First-principles data

Task: estimate the r2SCAN+rVV10 result for AlN(0001) with 75% of the surface Al atoms terminated by OH and 25% by H2O, after adsorption of 6.0 HF/nm² (1.00 nm² cell) (remark: a rebuilt layer, which a real surface needn't reach; from a provisional projection; the polar slab has an unscreened field; the starting surface has a lower form).
Answer: mean H-N ICOHP (added H bonded to 1 N) -9.39 eV and mean H-N bond order ICOBI (added H bonded to 1 N) 0.82

Q: What does DFT (r2SCAN) give for a Ga atom (neighbours O at 1.78, 1.84 and 1.90 Å; nearest metal Zn at 2.68 Å; 1.56 Å from the defect) with the most spin in its sphere at an O vacancy (charge +1; the missing O was bonded to 2 Ga and 1 Zn; nearest metals Ga at 1.6 Å, Ga at 2.0 Å, Zn at 2.4 Å, Zn at 3.1 Å and Zn at 3.2 Å) in amorphous GaZnO_x (Ga/Zn = 1/1) (remark: not checked against measurements; a learned potential made the glass; this method's Ga and In couplings were 30 to 70% too small in two measured radicals; the isotropic part lacks core polarization; this form is never the stable one in HSE06)?
A: The isotropic ⁶⁹Ga hyperfine coupling is 1680 MHz, the principal ⁶⁹Ga hyperfine value (smallest in size) is 1603 MHz, the principal ⁶⁹Ga hyperfine value (middle in size) is 1604 MHz and the principal ⁶⁹Ga hyperfine value (largest in size) is 1831 MHz.

Task: estimate the PBEsol on HSE06 geometries result for an O vacancy (charge 0; 2.5 Å into the amorphous SiO2 from the interface at the C face (000-1) of 4H-SiC; nearest its centre are Si at 1.3 Å, Si at 1.4 Å and O at 2.3 Å) in a stack of SiO2 on the polar planes of SiC (4H polytype) (remark: atoms' shifts narrowly missed their lab check; one small model of the interface).
Answer: initial-state Si 2p binding-energy shift caused by the defect (one atom 3.3 Å from the defect's centre) -0.08 eV, initial-state Si 2p binding-energy shift caused by the defect (one atom 3.6 Å from the defect's centre) 0.09 eV, initial-state Si 2p binding-energy shift caused by the defect (one atom 3.8 Å from the defect's centre, the lower in value of 2 sorts there) -0.05 eV and initial-state Si 2p binding-energy shift caused by the defect (one atom 3.8 Å from the defect's centre, the higher in value of 2 sorts there) 0.10 eV

Q: What does r2SCAN+rVV10 give for the etch step *NbO + *F → NbOF(g) (the Nb is an adatom, and takes F from the terrace) on Nb(110) with 0.8 F per nm² on its terrace (1.23 nm² cell) (remark: not checked against measurements)?
A: The reaction energy (to the adsorbed products, before desorption) is -0.15 eV.

Task: estimate the r2SCAN on r2SCAN+rVV10 geometries result for a surface Ga atom (bonded to 4 O, and to Cl of the adsorbate; 0.3 Å below the adsorbate-free surface's top heavy atom) beside reacted ZrCl4 (split into Cl3Zr (on Ga and O) and Cl (on Ga)) on beta-Ga2O3 (010) (clean surface) (coverage 0.73 per nm²) (remark: the surface is metastable, as it has a lower form; other products may be lower).
Answer: Bader charge of Ga (ground state) 1.89 e and Bader charge of Ga (with the core hole, counting its charge) 2.25 e

Q: What does r2SCAN on HSE06 geometries give for a Cu–Sc defect pair (Cu_{i}–Sc_{Hf}) in baddeleyite-type hafnium(IV) oxide (charge -1, spin 1/2, about C1 symmetry, nucleus: O with 4 Hf at 2.12 to 2.30 Å, 2.9 Å from the atom with the most spin) (remark: this charge is never the stable one)?
A: The quadrupole coupling eQVzz/h of ¹⁷O is -0.46 MHz and the net spin on the atom (in its Voronoi cell) is 0.064 electrons.

Q: What does r2SCAN+rVV10 give for the band of the bend of OH bonded to Hf and In (the higher in wavenumber of 2 such; one mode per cell) at the reacting site before the step O-HfCl3* + H2O → O-HfCl2(OH)* + HCl (earlier: HfCl4 binds at O-H and loses Cl as HCl) on amorphous InGaZnO4 with a surface OH density of 6.9 nm⁻² (1.2 nm² cell) (remark: not checked against measurements; one small patch, and a learned potential made the glass; other bonds also changed, which the equation doesn't show)?
A: The infrared intensity (per cell, field normal to the surface) is 15 km/mol.

Task: estimate the PBE0-D3(BJ)//ωB97X-D3(BJ) result for the gas-phase ligand exchange NiCp(NO) + AlCl3 → NiCl(NO) + AlCpCl2 (remark: not checked against measurements; spin-contaminated).
Answer: reaction enthalpy at 298 K 83.0 kJ/mol

Q: What does DFT (r2SCAN) give for a Zn atom (bonded to 4 O; 3.89 Å from the defect) at an O vacancy (charge 0; the missing O was bonded to 2 Ga and 1 Zn; nearest metals Ga at 1.5 Å, Ga at 1.7 Å, Zn at 2.0 Å, Zn at 3.5 Å and Ga at 3.6 Å) in amorphous multicomponent oxide with In, Ga and Zn cations in a mole ratio of 1:1:2 (remark: such values missed their lab check; a learned potential made the glass)?
A: The quadrupole coupling C_Q of ⁶⁷Zn is -14.0 MHz and the field-gradient asymmetry η is 0.08.

Task: estimate the hybrid DFT (HSE06) result for N on Se's site next to Nb on W's site in 2H-WSe2 in P63/mmc (2H polytype, at the measured lattice, charge -1, Cs symmetry, local vibrational mode: the 3rd highest of 3).
Answer: harmonic wavenumber 568 cm-1

Task: estimate the ωB97M-V//ωB97X-D3(BJ) result for the gas-phase dissociation V(OH)(OEt)3⁻ → V(OH)(OEt)2⁻ + OEt (remark: not checked against measurements; a structure keeps a stray imaginary mode).
Answer: dissociation energy at 0 K 3.98 eV

Task: estimate the HSE06 on r2SCAN geometries result for an O atom (bonded to 2 In and 1 Ga at 1.84 to 2.25 Å) in amorphous multicomponent oxide with In, Ga and Zn cations in a mole ratio of 2:1:2 (defect-free, quenched sample 5) (remark: such values missed their lab check; a learned potential made the glass).
Answer: quadrupole coupling C_Q of ¹⁷O 4.81 MHz

Q: What does DFT (r2SCAN) give for Sb-substituted GaAs (F-43m, As-site dopant fraction 6.25%, dopant concentration 1.4×10²¹ cm⁻³) (periodic array of neutral dopants, at the undoped r2SCAN lattice, site symmetry -43m) (remark: not checked against measurements)?
A: The mean nearest-neighbor distance of Sb is 2.584 Å, the displacement of Sb from the lattice site is 0.00 Å and the mean nearest-neighbor distance of the replaced atom in the undoped host is 2.454 Å.

Q: What does harmonic transition-state theory on r2SCAN+rVV10//rev-vdW-DF2 give for the reaction SiH2Cl2* → SiH2Cl* + Cl* on Si-terminated CoSi2(111) precovered with 2.7 Me-amd per nm² (1.49 nm² cell, Me-amd: N,N'-dimethylacetamidinate) (remark: the same calculation in rev-vdW-DF2 missed its lab check on clean surfaces' barriers; the layer has a lower arrangement that the search missed; the barrier may be too low, as DFT didn't follow the whole path; any barrier to entering the layer is left out)?
A: The log10 of the reaction probability per collision from the gas (300 °C, if the layer doesn't block it) is -0.8.

Task: estimate the DFT (r2SCAN) result for an O atom (bonded to 1 In and 2 Ga at 1.84 to 2.06 Å) in amorphous In-Ga-Zn oxide (In:Ga:Zn = 3:2:1) (defect-free, quenched sample 6) (remark: such values missed their lab check; a learned potential made the glass).
Answer: quadrupole coupling C_Q of ¹⁷O 5.60 MHz and field-gradient asymmetry η 0.46

Q: What does HSE06 on r2SCAN geometries give for substitutional Ge on the C site at the interstitial-type Frank partial dislocation in carbon in #227 (Burgers vector 1/3⟨111⟩, line along ⟨110⟩, fault plane (111), core structure: 5/7 ring, with every atom fourfold, one defect per 10.1 Å of line) (remark: not checked against measurements)?
A: The most stable charge state (at the core, Fermi level at mid-gap) is 0.00 e, the most stable charge state (in the bulk, Fermi level at mid-gap) is 0.00 e, the transition level above the bulk valence band (0/-1, at the core) is 3.78 eV and the transition level above the bulk valence band (-1/-2, at the core) is 4.19 eV.